crystal & symmetry & case & experiment & method & result \\
\hline
Cm2PoO2 & I4/mmm & - & - & r²SCAN & net magnetisation 0.00 μB per formula unit \\
Ru₂NiHfB & P4/mmm & 99Ru Mössbauer spectroscopy & - & r²SCAN & ruthenium isomer shift referenced to metallic ruthenium -0.23 mm/s; ruthenium nuclear quadrupole coupling e²Qq 0.69 mm/s; EFG tensor eigenvalue V_zz for Ru 8.92 ×10²¹ V/m²; (V_xx − V_yy)/V_zz at the Ru site 0.59 \\
Ca2Cu3O4Br2 & I4/mmm & - & - & r²SCAN+U & E_hull 22 meV atom⁻¹; crystallographic density D_x 4.44 g/cm^3 \\
C₁₅H₁₅BrO₃ & P2₁ & - & - & r²SCAN+rVV10 & shortest C–H distance 1.08 Å; shortest C–O distance 1.21 Å; closest C–C contact distance 1.37 Å; shortest C–Br distance 1.90 Å \\
LiNiPtO4 & Imma & - & - & r²SCAN+U & Bader partial charge averaged over Li sites 0.91 e; Bader partial charge averaged over Ni sites 1.44 e; Bader partial charge averaged over Pt sites 1.63 e; Bader partial charge averaged over O sites -0.99 e \\
Hg₂Na₃ & P4₂/mnm & - & formation enthalpy -96 kJ/mol (298 K) & r²SCAN & formation energy from the elements -0.18 eV per atom \\
Cm6ZrO12 & R-3 & - & - & r²SCAN & resistivity–mean free path product along the worst axis 124 ×10⁻¹⁶ Ω m²; current spin polarisation P 100 % \\
MnCu₂GeTe₂S₂ & C2 & - & - & r²SCAN & spacing between the uppermost valence band and the next one of like spin 0.01 eV \\
GaCuLa₂ & P4/mmm & - & - & r²SCAN & ⟨V_Bader⟩(La) 24.5 Å³; ⟨V_Bader⟩(Cu) 24.8 Å³; ⟨V_Bader⟩(Ga) 28.4 Å³ \\
Ti4NbRu & C2/m & - & - & r²SCAN & plasma frequency 3.66 eV; √⟨v_F²⟩ 2.71 ×10⁵ m/s; electrical resistivity times electron MFP 11.0 ×10⁻¹⁶ Ω m²; minimum plasma energy ħω_p 2.84 eV; maximum plasma energy ħω_p 4.44 eV; best-axis ρλ 7.49 ×10⁻¹⁶ Ω m² \\
CsBaMg2F7 & P4/mmm & - & - & r²SCAN & electron effective mass in the ab plane 0.60 m_0; m_e*[001] 0.47 m_0 \\
Y8GeTe3S3 & R-3m & - & - & r²SCAN+rVV10 & N_4d(E_F) of Y in states/(eV·Y atom) 0.63; N_4s(E_F) of Ge in states/(eV·Ge atom) 0.003; N_4p(E_F) of Ge in states/(eV·Ge atom) 0.084; N_5s(E_F) of Te in states/(eV·Te atom) 0.005; N_5p(E_F) of Te in states/(eV·Te atom) 0.083; N_3p(E_F) of S in states/(eV·S atom) 0.044 \\
Ca2Pd2Sn3 & C2/m & - & - & r²SCAN & shortest Pd–Sn distance 2.72 Å; shortest Ca–Pd distance 3.05 Å \\
Ga₃KRb & I4/mmm & - & - & r²SCAN & m_h (∥ ab) 0.58 m_0; m_h* along c 15 m_0 \\
Au₂NbTa₂ & I4/mmm & - & - & r²SCAN & modulus of rigidity 70.6 GPa; modulus of elasticity 190 GPa; Poisson ratio (ν) 0.34; crystallographic density D_x 16 g/cm^3; hydrostatic bulk modulus 203 GPa; universal anisotropy index A^U 0.56 \\
Mo2CrB2 & Immm & - & - & r²SCAN & dip position in the reflection spectrum 390 nm; reflectance at the dip 46 % \\